DFT results

| crystal | symmetry | system | theory | remark | result |
|---|---|---|---|---|---|
| Ta4N3 | I4/mmm, No. 139 | tantalum-site antimony (Sb(Ta)), vacancy-ordered rock-salt structure, the lowest of the inequivalent sites | optB86b-vdW on r2SCAN geometries | not checked against measurements | Sb impurity formation energy, referenced to bulk Sb and bulk Ta 4.55 eV |
| x = 1.5 composition of a-SiOₓ modeled by Si44O66 | - | one triplet O2 molecule, at one cell's lowest site, centred 2.83 Å from the nearest atom of the undisturbed glass, closest contact O to O 2.88 Å | r2SCAN+rVV10 | not checked against measurements; the glass is a bond-switching model; the search can miss sites where the gas takes an electron or reacts | binding energy of the dissolved species in the host (free gas as zero, negative if bound) -0.32 eV; zero-point correction to the dissolution energy 0.03 eV |
| PtAl2 | Fm-3m | B trapped at a vacancy of Al, B next to 3 Pt and 3 Al, including the vacancy's formation, B taken from B2H6 with release of H2, removed Al referred to the pure element | r2SCAN+rVV10 on rescaled r2SCAN geometries | not checked against measurements | energy of solution ΔE_sol (ZPE not included) 2.84 eV; E_sol incl. r2SCAN ZPE 2.46 eV |
| Ni_i in Si-rich a-SiN:H with 13 at.% H | - | charge 0, mean over cells' lowest sites | r2SCAN+rVV10 on r2SCAN geometries | not checked against measurements; the glass is a bond-switching model; the glass settled further in some cells | solution energy relative to bulk Ni 0.75 eV; solution energy relative to a free Ni atom -4.09 eV |